Crystal  Symmetry  Case  Method  Remark  Result
platinum dialuminide  Fm-3m  migration of the hydrogen interstitial, at the highest-energy saddle point for 3D diffusion, H coordinated by 2 Al and 2 Pt  r2SCAN  the saddle has a very soft mode, so its vibrations are rough  ħω of H (softer of two modes perpendicular to the path, fixed host) 31 meV; vibrational quantum of H for the higher of two modes orthogonal to the reaction coordinate (rigid host) 212 meV
iridium  Fm-3m  [010]-oriented step edge on the (100) face, Ir atom coordinated by 9 atoms within 3.25 Å, non-reconstructed (301) vicinal with single-height steps separating terraces of width 5.8 Å  PBEsol  -  outward relaxation perpendicular to the vicinal surface relative to the bulk-terminated position -0.04 Å; average bond length change relative to bulk -0.8 %; centre of gravity of the occupied d states referenced to the Fermi energy -3.19 eV
manganese–niobium neutral-atom pair in isolation  -  lowest-energy state found, separate α and β spatial orbitals  scalar-relativistic r2SCAN  -  expectation value of S² at a separation of 1.2 Å 0.26; expectation value of S² at a separation of 1.3 Å 0.30; expectation value of S² at a separation of 1.4 Å 0.28; expectation value of S² at a separation of 1.5 Å 0.24; expectation value of S² at a separation of 1.6 Å 0.48; expectation value of S² at a separation of 1.8 Å 1.94
gas-phase dissociative ionization e⁻ + WOF4(NHMe2) → WOF3(NHMe2)⁺ + F + 2 e⁻  -  -  PBE0-D3(BJ)//ωB97X-D3(BJ)  not checked against measurements  minimum energy thermochemically required for the reaction at 0 K 11.98 eV
HCl on the bare ruthenium (0001) surface  -  adsorbed without dissociation, 0.99/nm²  r2SCAN+rVV10  at best metastable, as a reacted form is lower in r2SCAN+rVV10  distortion energy of the surface on adsorption 0.04 eV; deformation energy of the adsorbate 0.00 eV; interaction energy between the deformed adsorbate and the deformed surface -0.50 eV; dispersion component of the adsorption energy from the nonlocal correlation functional -0.20 eV; ΔZPVE upon adsorption 0.03 eV; highest harmonic wavenumber of the adsorbate 2745 cm-1
beta-silicon nitride  -  C_Si–O_N center, charge 0, Cs symmetry, atom: the defect's C, with 3 N as neighbours  r2SCAN  -  Einstein frequency along the stiffest axis (all other atoms fixed) 978 cm-1; ν̃_E (intermediate-stiffness axis, all other atoms fixed) 882 cm-1; Einstein wavenumber along the softest principal axis (all other atoms fixed) 390 cm-1
amorphous SiO2 with 4.1 OH per 100 Å² of surface  -  bis(ethylcyclopentadienyl)ruthenium adsorbed on a full inhibitor layer of 1,3-diisopropylimidazol-2-ylidene (bound by IiPr + H* → C9H17N2*; 0.7 per nm²), 1.45 nm² surface unit cell, gas-phase pressure of 10 Pa  transition-state theory on r2SCAN+rVV10  not checked against measurements; one patch of a glass that a learned potential made; the slab has a lower form; with estimated vibrations  log10(equilibrium coverage) of the molecularly adsorbed species at 250 °C, as a fraction of sites and with reactions neglected -6.4
nickel monoaluminide  Pm-3m  [1-10]-oriented step edge on the (110) face, stepped (5 5 -1) surface, terraces 14.3 Å across, non-reconstructed one-layer step, edge termination of second-lowest PBEsol formation energy with chemical potentials halfway between their limits, most undercoordinated atom Ni (7 neighbors), depleted in Al by 0.5 atoms per repeat length relative to bulk and terraces, mean for Al with 10 neighbors inside a 2.98 Å radius  PBEsol  -  outward relaxation perpendicular to the vicinal surface relative to the bulk-terminated position 0.08 Å; average bond length change relative to bulk 0.7 %
rutile MgF2  P42/mnm  As on F's site  DD-RSH-CAM  this charge state isn't settled  shortest As–Mg separation, defect charge -2 2.36 Å; As dopant offset from the lattice site at q = -2 1.10 Å
a-Al2O3 functionalized with OH at 7.2 groups/nm²  -  C atom (bonded to 3 H and Si; one of 3 alike) of intact adsorbed SiMe3F, adsorbed at a surface density of 0.90 × 10¹⁴ per cm²  r2SCAN+rVV10  one small patch, and a learned potential made the glass; the surface is metastable, as it has a lower form  carbon–hydrogen bond length 1.09 Å; carbon–silicon bond length 1.85 Å; vertical position with respect to the top non-H surface atom prior to adsorption 0.7 Å
boron–tungsten neutral-atom pair in isolation  -  lowest state found, impact parameter b = 0, vs. Ecm  scalar-relativistic PBE0  not checked against measurements  closest-approach distance at 1000 eV 0.4153 Å; closest-approach distance at 3000 eV 0.271 Å
gaseous Sn(NH2)3  -  name: triamidotin  ωB97M-V without VV10//ωB97X-D3(BJ)  -  total dipole moment 2.19 D
gas-phase dissociation GeH3(SiMe3) → GeH2(SiMe3) + H  -  -  B2GP-PLYP-D3(BJ)//ωB97X-D3(BJ)  not checked against measurements  bond dissociation energy at 0 K 3.37 eV
CaPb  P4/mmm  r2SCAN-relaxed structure  r2SCAN + Boltzmann transport with a constant mean free path  not checked against measurements; the lattice has imaginary phonons at 295 K in one or more functionals  three-axis average of the transverse orbital MR at a field-mean free path product of 100 T nm 1.3 %; three-axis average of the transverse orbital MR at a field-mean free path product of 1000 T nm 28 %; orbital Δρ∥/ρ0 averaged over three axes at Bℓ = 100 T·nm 0.38 %; orbital Δρ∥/ρ0 averaged over three axes at Bℓ = 1000 T·nm 10 %
the reaction Al(CH3)2* + MoOF4* → Al(CH3)2F* + MoOF3* on Mo(110)  -  -  rev-vdW-DF2  this method puts whole depositions too far uphill; a pose with a barely broken bond is lower  energy change of the surface reaction, each species adsorbed on its own -0.99 eV
NiAs-type PtPb  -  -  LAK  not checked against measurements  ρ₀λ product along a (constant mean free path approximation) 8.83 ×10⁻¹⁶ Ω m²; resistivity–mean free path product for transport along c, constant-λ approximation 15.3 ×10⁻¹⁶ Ω m²; directionally averaged resistivity–mean free path product, constant-λ approximation 10.3 ×10⁻¹⁶ Ω m²
surface-bound PH on (10-11)-oriented hexagonal MoSi2 with silicon termination  -  -  rev-vdW-DF2  -  net atoms-in-molecules (AIM) charge of the adsorbate -0.62 e; ΔΦ (after minus before adsorption) at one adsorbate per 1.07 nm² -0.20 eV; highest harmonic vibrational frequency of the adsorbate 2228 cm-1
bare TiN(100)  -  reaction RuO4 → RuO3* + O* at a full inhibitor layer of 1,3-dimethylimidazol-2-ylidene (bound by IMe → C5H7N2* + ½ H2; 3.4 per nm²), 1.78 nm² cell, gas at 10 Pa  transition-state theory on rev-vdW-DF2//r2SCAN+rVV10  not checked against measurements; from a constrained structure, not a true saddle; its electronic state is in doubt; other bonds change too; with estimated vibrations  base-10 logarithm of the reverse rate coefficient in s⁻¹ at 250 °C 6.6; log10 of the reaction probability per surface collision at 250 °C 0.0
carbon-doped oxide (SiCOH) with one CH3 per Si (amorphous Si22C22O33H66 model)  -  reaction Si-CH3 + HF → Si-F + CH4 of one molecule with one Si-CH3 bond, at one 1.85 Å bond picked for a low product, with the attacked Si bonded to 3 O and 1 C, and the leaving C to 3 H and 1 Si at angles of 110°, 110° and 113° to the bond, in the product  r2SCAN+rVV10  the glass is a bond-switching model  distance between the attacked Si and the F of the molecule 1.60 Å
one Cl atom on ML h-BN (freestanding, no defects)  -  at the top of the permeation barrier  RPBE-D3(0) on r2SCAN+rVV10 geometries  bonds of the sheet break open  total magnetic moment 1 Bohr magnetons
the gas-phase ion-pair formation e⁻ + P(SH) → P⁺ + SH⁻ + e⁻  -  -  B2GP-PLYP-D3(BJ)//ωB97X-D3(BJ)  not checked against measurements; a ground state's spin is unsure  minimum energy thermochemically required for the reaction at 0 K 10.82 eV
planar defect with a translation vector near [0.59 -0.59 0.59] derived from the (1 2 1) anti-phase boundary of shift 1/2[1 -1 1] in RuAl with the CsCl structure  -  -  r2SCAN  not checked against measurements; it slid to another displacement vector as it relaxed  E_APB 0.943 J/m^2
Cu3Sn  P63/mmc  single-crystalline, (11-20) top surface, I ∥ [0001], specularity parameter p = 0 at all surfaces  r2SCAN + a Boltzmann size-effect model  not checked against measurements; its bulk resistivity comes from a calculation that missed its lab check  resistivity at 295 K for a film thickness of 5 nm 14.1 μΩ cm; resistivity at 295 K for a film thickness of 10 nm 10.4 μΩ cm; resistivity at 295 K for a film thickness of 20 nm 8.35 μΩ cm
diplatinum silicide  I4/mmm  -  r2SCAN  not checked against measurements  Si s contribution to the projected density of states at the Fermi level 5 %; Si p-state weight in the summed PDOS at EF 28 %; Si d-orbital share of the PDOS at EF 1 %; Pt s contribution to the projected density of states at the Fermi level 10 %; Pt p-state weight in the summed PDOS at EF 6 %; Pt d-orbital share of the PDOS at EF 50 %
gaseous ZrCl4(NCMe)⁺  -  doublet, cation of: (acetonitrile)tetrachlorozirconium  ωB97X-D3(BJ)  -  Zr partial atomic charge (Hirshfeld) 0.68 e; lowest Hirshfeld partial charge on any Cl atom -0.08 e; highest Hirshfeld charge on any Cl atom 0.07 e; Hirshfeld charge on the acetonitrile ligand 0.38 e; Hirshfeld Nα − Nβ for the Zr atom 0.01; lowest Hirshfeld spin population on a single Cl atom 0.00
4H polytype of LaErO3  -  P1, zero stress  r2SCAN+rVV10  not checked against measurements; the 4H hexagonal cell is probably only metastable; the 4H hexagonal cell is partly reconstructed; the 4H hexagonal cell's phonons weren't tested  smallest unit-cell parameter 5.846 Å; intermediate lattice parameter 6.121 Å; largest unit cell length 10.157 Å; Vf.u. 75.73 Å3; largest atomic shift from an ideal position 1.59 Å
bare W(110) surface  -  reaction [C5H7O2]* + Mo(MeCp)(CO)2(NO) → [C5H7O2]Mo(MeCp)(CO)(NO)* + CO (Mo(MeCp)(CO)2(NO) = dicarbonyl(methylcyclopentadienyl)(nitrosyl)molybdenum) at a full inhibitor layer of acetylacetone (enol) (bound by Hacac → C5H7O2* + ½ H2; 2.7 per nm²), supercell area of 1.48 nm²  optB88-vdW//r2SCAN+rVV10  not checked against measurements  reaction energy before product desorption, relative to the separated reactants 1.06 eV
substitutional F at the O site in amorphous InGaZnO4  -  threefold O site in the pristine host, with Ga at 1.84 Å, Zn at 1.96 Å and In at 2.19 Å  HSE06  a learned potential made the glass; not checked against measurements; one site in one model  (+/-) CTL below the CBM -1.28 eV
α-PbO2-structured TiO2 with 2 In replacing Ti and 1 vacant O site for every 8 formula units  -  space group P1, fully optimized lattice, most stable atomic arrangement found  HSE06 on r2SCAN+rVV10 geometries  not checked against measurements; the α-PbO2-type cell is partly reconstructed; the α-PbO2-type cell's phonons weren't tested  theoretical electronic band gap 4.32 eV
Sb-doped monoclinic Hf0.5Zr0.5O2 (P21/c) with Sb on 18.8% of cation sites and charge-compensating vacancies on 4.69% of O sites  -  zero stress, one Hf13Zr13Sb6O61 special quasirandom structure (SQS)  r2SCAN  not checked against measurements  ⟨ε∞⟩ 4.96
reaction GeH2F-GeH3 + H2O (Ge-Ge cleavage, aqueous, Ge cluster model)  -  pure water, 3 explicit water molecules added, via the associative pathway  PBE0-D3(BJ)/SMD//B3LYP-D4  this method missed its lab check; in ωB97M-V/SMD it lies below a neighboring minimum, so is no barrier from that side  ΔG‡(TS1) relative to separated reactants (Ge–O formation + 2 H transfers, 25 °C) 77.5 kJ mol⁻¹; Gibbs free energy change at 25 °C from the isolated reactants to the third transition state (transfer of hydrogen) 128.0 kJ mol⁻¹
As on the Si site at the (110) twin boundary in MnP-type NiSi  -  solute coverage of one atom per 0.68 nm²  RPBE  not checked against measurements; the fracture surfaces are metastable  Rice-Wang strengthening energy per solute atom (positive = strengthening, negative = embrittling), solute left at its as-cleaved site -0.57 eV